First-principles data

DFT-LDA predicts that F substituting for O (next to 1 Si and 2 Sn) in Sn3SiO8 (Cmmm) (1 in 16) (remark: doubtful: it includes the strain energy of another functional's geometry) has a substitution energy of 0.6 eV.
MACE-MPA-0 (machine-learned potential) predicts that O substituting for N (next to 3 Hf, 1 Ti and 2 Zr) in Hf2ZrTiN4 (P-1) (1 in 16) has a substitution energy of -1.5 eV.
GGA-PBE gives gallium-site silicon (site 2 of 2) in trigonal scandium gallium aluminum nitride (ScGaAlN₃) (P3m1) (1 in 6) a substitution energy of 0.1 eV.
r2SCAN+D3(BJ) gives Sb substituting for Sn in 2H-SnS2 (P-3m1) (under -1.2% of biaxial strain in the (0001) plane, 1 in 9) (remark: doubtful: it includes the strain energy of another functional's geometry) a substitution energy of 1.3 eV.
r²SCAN predicts that tin-site arsenic in cubic Nb₃Sn (1 in 8) has a substitution energy of -0.8 eV.
DFT-LDA gives Ta substituting for Mo in Na2MoO4 (Fd-3m) (1 in 8) (remark: doubtful: it includes the strain energy of another functional's geometry) a substitution energy of 0.8 eV.
MACE-MPA-0 (machine-learned potential) predicts that selenium-site phosphorus (next to 2 Sc and 2 Zr) in orthorhombic Sc₂ZrAs₂Se₂ (Pmmm) (1 in 8) has a substitution energy of 1.1 eV.
DFT-LDA predicts that selenium-site chlorine (next to 3 Mo) in trigonal WMoSe₂Te₂ (P3m1) (1 in 8) (remark: doubtful: it includes the strain energy of another functional's geometry) has a substitution energy of 0.4 eV.
PET-OMAD-S (machine-learned potential) predicts that aluminum-site beryllium (next to 3 As and 1 Sb) in monoclinic Al₃As₂Sb (Cm) (1 in 15) has a substitution energy of 0.8 eV.
GGA-PBE predicts that silver-site palladium in cubic Ta₆AuAg intermetallic (Pm-3) (1 in 4) (remark: doubtful: it includes the strain energy of another functional's geometry) has a substitution energy of -1.7 eV.
GGA-PBE gives titanium-site tungsten in orthorhombic titanium silicide (TiSi) (Cmmm) (1 in 16) (remark: doubtful: it includes the strain energy of another functional's geometry) a substitution energy of 1.3 eV.
GGA-PBEsol gives Bi substituting for Sb in FeSb3 (Im-3) (1 in 24) a substitution energy of 0.4 eV.
GGA-PBE gives In substituting for Si in Mg2GeSiO6 (R3) (1 in 4) (remark: doubtful) a substitution energy of 6.2 eV.
GGA-PBEsol gives nitrogen-site sulfur in B1 HfN (1 in 16) a substitution energy of 3.0 eV.
MACE-MPA-0 (machine-learned potential) predicts that Ta substituting for Nb in KSrNbPO6 (F-43m) (1 in 4) has a substitution energy of -0.8 eV.
MACE-MPA-0 (machine-learned potential) gives tin-site gallium in hexagonal ThCoSn intermetallic (P-62m) (1 in 9) a substitution energy of 0.0 eV.
PET-OMat-S (machine-learned potential) gives carbon-site hydrogen in orthorhombic Nb₄CN₃ (Cmm2) (1 in 4) a substitution energy of 1.7 eV.
r²SCAN gives titanium-site scandium in tetragonal ordered Zr₀.₅Ti₀.₅O₂ (I-4m2) (under -1% of biaxial strain in the (001) plane, 1 in 5) (remark: doubtful: it includes the strain energy of another functional's geometry) a substitution energy of 1.6 eV.
GGA-PBEsol predicts that gallium-site silicon in calcite-type GaBO₃ (R-3c) (1 in 8) has a substitution energy of 0.9 eV.
GGA-PBEsol predicts that titanium-site aluminum in hexagonal Ti₃Si₃N₈ (P-6) (1 in 6) has a substitution energy of 1.7 eV.
MACE-MPA-0 (machine-learned potential) predicts that thallium-site cadmium in tetragonal LiPd₂Tl intermetallic (I4/mmm) (1 in 8) has a substitution energy of -0.2 eV.
GGA-PBEsol predicts that platinum-site zinc (next to 5 Ge, 4 Ni and 1 Si) in monoclinic Pt₂Ni₂SiGe₃ (Pm) (1 in 8) has a substitution energy of 1.8 eV.
PET-OMat-S (machine-learned potential) gives sulfur-site bromine in O3-type NaCrS₂ (1 in 14) a substitution energy of 0.3 eV.
PBE+D3 gives gallium-site cadmium in hexagonal ordered In₀.₅Ga₀.₅Se (P-6m2) (1 in 8) a substitution energy of 0.6 eV.